Calculated properties

We ran GGA-PBE on RuOsB4 (Pmm2, No. 25) (+2% biaxial strain in the (001) plane) and found that its DOS within ~0.2 eV of EF is 0.216 states/eV per atom.